Calculated properties

Q: What does PET-OMAD-S+D3(BJ) (machine-learned potential) give for tetragonal magnesium zinc oxide (Mg3ZnO4) in I4/mmm (under biaxial strain of +3.6% in the (001) plane, other dimensions fixed)?
A: The strain energy is 27.49 meV atom⁻¹ and the ⟨σ∥⟩ (tension positive) is 11.65 GPa.

Q: What does DFT-PBEsol give for Al2PAs in P3m1 (-1.2% biaxial strain in the (11-20) plane)?
A: The perpendicular strain ε⊥ along the (11-20) normal is 0.886 %.

Task: estimate the DFT-r2SCAN result for Zr2TaNbN4 in P-6m2.
Answer: K0 297 GPa

Q: What does PET-OMAD-S (machine-learned potential) give for rhombohedral ruthenium aluminide (RuAl) in R-3m?
A: The K0 is 205 GPa.
In the lab, RuAl (Pm-3m) shows a bulk modulus of 208 GPa.